La₄S₃Sn in I4/mmm, no. 139 by r2SCAN+rVV10 → field gradient Vzz (Sn) -3.05 ×10²¹ V/m², field gradient's asymmetry (Sn) 0.00
AuBa₆O₂ in C2/c, no. 15 by r2SCAN+rVV10 → field gradient Vzz (O) -0.57 ×10²¹ V/m², field gradient's asymmetry (O) 0.59, quadrupole coupling size (O) 0.351 MHz, highest NQR line (O) 0.099 MHz
Ag₃CuHf₂ in P4mm, no. 99 by DFT-r2SCAN → field gradient Vzz (Cu) 1.13 ×10²¹ V/m², field gradient's asymmetry (Cu) 0.00, quadrupole coupling size (Cu) 5.99 MHz, highest NQR line (Cu) 2.99 MHz
As₂GePSc₄ in P2/m, no. 10 by DFT-r2SCAN → field gradient Vzz (Ge) 7.77 ×10²¹ V/m², field gradient's asymmetry (Ge) 0.36, quadrupole coupling size (Ge) 36.8 MHz, highest NQR line (Ge) 6.07 MHz, field gradient Vzz (P) 0.39 ×10²¹ V/m², field gradient's asymmetry (P) 0.10
Ag2Cu2Cl5 in P21/m by r2SCAN+U+rVV10 → field gradient Vzz (Cu) -3.77 ×10²¹ V/m², field gradient's asymmetry (Cu) 0.82, quadrupole coupling size (Cu) 20.1 MHz, highest NQR line (Cu) 11.1 MHz
C₂₄H₂₄I₂S₂Si₂ in P-1, no. 2 by r2SCAN+rVV10 → field gradient Vzz (Si) 2.85 ×10²¹ V/m², field gradient's asymmetry (Si) 0.10, field gradient Vzz (S) 18.4 ×10²¹ V/m², field gradient's asymmetry (S) 0.88, quadrupole coupling size (S) 31.0 MHz, highest NQR line (S) 17.4 MHz
Hf5Zn in P4/mmm by DFT-r2SCAN → field gradient Vzz (Zn) -1.69 ×10²¹ V/m², field gradient's asymmetry (Zn) 0.00, quadrupole coupling size (Zn) 4.97 MHz, highest NQR line (Zn) 1.49 MHz
ZnGaAlTe4 in I-4 by r2SCAN+rVV10 → field gradient Vzz (Te) -27.1 ×10²¹ V/m², field gradient's asymmetry (Te) 0.65
Ba₃Ca₂Sb₄ in C2/m, no. 12 by r2SCAN+rVV10 → field gradient Vzz (Ca) -1.78 ×10²¹ V/m², field gradient's asymmetry (Ca) 0.61, quadrupole coupling size (Ca) 1.76 MHz, highest NQR line (Ca) 0.363 MHz
FeCo7 in Fmmm by DFT-r2SCAN → field gradient Vzz (Fe) -0.59 ×10²¹ V/m², field gradient's asymmetry (Fe) 0.53
C₁₅H₁₃F in Cc, no. 9 by r2SCAN+rVV10 → field gradient Vzz (F) 26.7 ×10²¹ V/m², field gradient's asymmetry (F) 0.22
Ni₂SbZr₅ in I4/mcm, no. 140 by DFT-r2SCAN → field gradient Vzz (Ni) -3.59 ×10²¹ V/m², field gradient's asymmetry (Ni) 0.53, quadrupole coupling size (Ni) 14.1 MHz, highest NQR line (Ni) 7.36 MHz, field gradient Vzz (Sb) 2.91 ×10²¹ V/m², field gradient's asymmetry (Sb) 0.00